a single Co adatom on Cu(111) under 1.5% of biaxial tension by RPBE (remark: the same calculation in r2SCAN+rVV10 missed its lab check on metal adatoms) => adsorption energy from the free atom (negative if bound) -2.384 eV